Calculated properties

With G₀W₀@r²SCAN (with r²SCAN's spin-orbit coupling added), we obtain for BaAtI in P4/nmm a computed Eg^dir (G0W0+SOC) of 3.99 eV and a lowest direct bandgap relative to the fundamental bandgap (one-shot GW with spin-orbit interaction) of 0.00 eV. With G₀W₀@r²SCAN (without spin-orbit coupling, for such light atoms), we obtain for NaAl(SO4)2 in C2/m a computed Eg^dir (G0W0+SOC) of 9.94 eV and a lowest direct bandgap relative to the fundamental bandgap (one-shot GW with spin-orbit interaction) of 0.23 eV.